intermetallic KBaBi (P-62m, no. 189) | N12 | Hill-averaged shear modulus GH 10.67 GPa | modulus of elasticity (Hill average) 26.85 GPa | elastic tensor component C11 30.12 GPa | elastic tensor component C12 12.05 GPa | elastic tensor component C13 11.92 GPa | elastic tensor component C33 35.11 GPa
LaZn4Ga2 (Cmmm), at 5 GPa | PET-OMat-S (machine-learned potential) | Hill-averaged shear modulus GH 48.78 GPa | modulus of elasticity (Hill average) 124.7 GPa | Hill-averaged Poisson ratio 0.278 | isotropic aggregate VP 4.646 km s⁻¹ | polycrystalline shear wave velocity 2.577 km s⁻¹ | Debye temperature from elastic constants 329.6 K
intermetallic Mg3HfAu4 (P4/mmm, no. 123) | MACE-MPA-0 (machine-learned potential) | Hill-averaged shear modulus GH 33.66 GPa | modulus of elasticity (Hill average) 88.97 GPa | elastic tensor component C11 106.1 GPa | elastic tensor component C12 71.94 GPa | elastic tensor component C13 70.26 GPa | elastic tensor component C33 110.9 GPa
CsRbCaH4 (Cmcm) | AM05 | Hill-averaged shear modulus GH 11.85 GPa | modulus of elasticity (Hill average) 28.48 GPa | Hill-averaged Poisson ratio 0.202 | isotropic aggregate VP 3.383 km s⁻¹ | polycrystalline shear wave velocity 2.067 km s⁻¹
Ga5AlP2As4 (Pmm2) | GFN1-xTB (tight binding) | Hill-averaged shear modulus GH 27.84 GPa | modulus of elasticity (Hill average) 70.81 GPa | Hill-averaged Poisson ratio 0.272 | empirically predicted hardness HV 4.203 GPa | isotropic aggregate VP 4.484 km s⁻¹ | polycrystalline shear wave velocity 2.510 km s⁻¹
GeP2Zr6 (P-62m, no. 189) | SevenNet-0 (machine-learned potential) | Hill-averaged shear modulus GH 43.60 GPa | modulus of elasticity (Hill average) 117.9 GPa | elastic tensor component C11 186.4 GPa | elastic tensor component C12 112.1 GPa | elastic tensor component C13 103.9 GPa | elastic tensor component C33 182.1 GPa
intermetallic Pd6Au5Ag (P2/m, no. 10) | EAM (force field) | Hill-averaged shear modulus GH 38.39 GPa | modulus of elasticity (Hill average) 107.2 GPa | Hill-averaged Poisson ratio 0.397 | isotropic aggregate VP 3.846 km s⁻¹ | polycrystalline shear wave velocity 1.591 km s⁻¹ | Debye temperature from elastic constants 213.6 K
Mg2CuGaSe4 (magnesium copper gallium selenide) (Ama2, no. 40) | PET-MAD-S 1.6 (machine-learned potential) | Hill-averaged shear modulus GH 21.70 GPa | modulus of elasticity (Hill average) 57.35 GPa | highest zone-center phonon frequency of the computed cell 331.7 cm⁻¹ | energy per atom referenced to the I-42m atomic arrangement 21.61 meV per atom | Hill-averaged Poisson ratio 0.321 | isotropic aggregate VP 4.385 km s⁻¹
ordered Al0.5Ga0.5S (Cm, no. 8) | SevenNet-l3i5+D3(BJ) (machine-learned potential) | Hill-averaged shear modulus GH 17.55 GPa | modulus of elasticity (Hill average) 46.02 GPa | Hill-averaged Poisson ratio 0.311
Rb3MnCl5 (rubidium manganese chloride) (I4/mcm, no. 140) | PBEsol | Hill-averaged shear modulus GH 7.91 GPa | modulus of elasticity (Hill average) 20.00 GPa | elastic tensor component C11 20.45 GPa | elastic tensor component C12 8.36 GPa | elastic tensor component C13 11.84 GPa | elastic tensor component C33 23.58 GPa
SnPb5S2Se4 (C2/m) | PET-MAD-S 1.6 (machine-learned potential) | Hill-averaged shear modulus GH 24.13 GPa | modulus of elasticity (Hill average) 62.44 GPa | Hill-averaged Poisson ratio 0.294 | isotropic aggregate VP 3.317 km s⁻¹ | polycrystalline shear wave velocity 1.792 km s⁻¹ | Debye temperature from elastic constants 195.5 K
ordered Ba3Mg0.5Hg0.5 (I4/mmm, no. 139) | PET-OMat-S (machine-learned potential) | Hill-averaged shear modulus GH 7.11 GPa | modulus of elasticity (Hill average) 17.45 GPa | elastic tensor component C11 19.29 GPa | elastic tensor component C12 7.25 GPa | elastic tensor component C13 6.46 GPa | elastic tensor component C33 17.41 GPa
In2Al6As7Bi (P3m1) | PET-OMat-S (machine-learned potential) | Hill-averaged shear modulus GH 28.40 GPa | modulus of elasticity (Hill average) 73.11 GPa | elastic tensor component C11 95.67 GPa | elastic tensor component C12 37.35 GPa | elastic tensor component C13 34.33 GPa | elastic tensor component C33 112.1 GPa
RbAgC2 (rubidium silver carbide) (P4_2/mmc, no. 131) | SevenNet-0 (machine-learned potential) | Hill-averaged shear modulus GH 12.58 GPa | modulus of elasticity (Hill average) 32.51 GPa | elastic tensor component C11 146.5 GPa | elastic tensor component C12 2.52 GPa | elastic tensor component C13 4.99 GPa | elastic tensor component C33 16.72 GPa
NO2SrTa (P4mm, no. 99) | SevenNet-l3i5 (machine-learned potential) | Hill-averaged shear modulus GH 75.22 GPa | modulus of elasticity (Hill average) 190.2 GPa | elastic tensor component C11 328.0 GPa | elastic tensor component C12 103.8 GPa | elastic tensor component C13 95.32 GPa | elastic tensor component C33 121.3 GPa
intermetallic ZrPt2Cu (I4/mmm, no. 139) | EAM (force field) (remark: doubtful: it relaxed to a cell whose proportions differ from the given one's by over 8%) | Hill-averaged shear modulus GH 31.32 GPa | modulus of elasticity (Hill average) 88.31 GPa | elastic tensor component C11 198.2 GPa | elastic tensor component C12 180.7 GPa | elastic tensor component C13 144.9 GPa | elastic tensor component C33 167.3 GPa
Mn2Co5Si (Pbam) | MACE-MPA-0 (machine-learned potential) | Hill-averaged shear modulus GH 91.11 GPa | modulus of elasticity (Hill average) 233.0 GPa | Hill-averaged Poisson ratio 0.278 | isotropic aggregate VP 6.050 km s⁻¹ | polycrystalline shear wave velocity 3.353 km s⁻¹ | Debye temperature from elastic constants 498.8 K
Cs2AuAs (cesium gold arsenide) (Cmcm, no. 63) | PBEsol+D3(BJ) (remark: doubtful: it relaxed to a cell whose proportions differ from the given one's by over 8%) | Hill-averaged shear modulus GH 11.60 GPa | modulus of elasticity (Hill average) 30.77 GPa | Hill-averaged Poisson ratio 0.327 | isotropic aggregate VP 2.519 km s⁻¹ | polycrystalline shear wave velocity 1.278 km s⁻¹ | Debye temperature from elastic constants 135.1 K
MgSc2SnO6 (magnesium scandium tin oxide) (R3, no. 146) | PBEsol | Hill-averaged shear modulus GH 77.79 GPa | modulus of elasticity (Hill average) 201.9 GPa | elastic tensor component C11 291.7 GPa | elastic tensor component C12 139.3 GPa | elastic tensor component C13 102.8 GPa
FeNiAs (P-62m) | MACE-MPA-0 (machine-learned potential) (remark: not the ground state) | Hill-averaged shear modulus GH 42.96 GPa | modulus of elasticity (Hill average) 116.1 GPa | elastic tensor component C11 206.2 GPa | elastic tensor component C12 99.65 GPa | elastic tensor component C13 101.2 GPa | elastic tensor component C33 165.2 GPa
NaCl-type NpP | MACE-MPA-0 (machine-learned potential) | Hill-averaged shear modulus GH 56.34 GPa | modulus of elasticity (Hill average) 141.1 GPa | elastic tensor component C11 255.2 GPa | elastic tensor component C12 14.50 GPa | elastic tensor component C44 32.02 GPa | Hill-averaged Poisson ratio 0.252
Mg6SSe4Te (P3m1, no. 156) | MACE-MPA-0 (machine-learned potential) | Hill-averaged shear modulus GH 16.28 GPa | modulus of elasticity (Hill average) 43.65 GPa | elastic tensor component C11 69.41 GPa | elastic tensor component C12 37.90 GPa | elastic tensor component C13 32.10 GPa | elastic tensor component C33 69.33 GPa
intermetallic Pd2InPb3 (Fmm2, no. 42) | PET-OMAD-S (machine-learned potential) | Hill-averaged shear modulus GH 22.21 GPa | modulus of elasticity (Hill average) 60.54 GPa | Hill-averaged Poisson ratio 0.363 | isotropic aggregate VP 2.953 km s⁻¹ | polycrystalline shear wave velocity 1.370 km s⁻¹ | Debye temperature from elastic constants 163.4 K
intermetallic Ti3WCu2 (P4/mmm, no. 123) | PET-MAD-S 1.6 (machine-learned potential) | Hill-averaged shear modulus GH 36.91 GPa | modulus of elasticity (Hill average) 101.5 GPa | elastic tensor component C11 164.7 GPa | elastic tensor component C12 137.5 GPa | elastic tensor component C13 117.6 GPa | elastic tensor component C33 150.1 GPa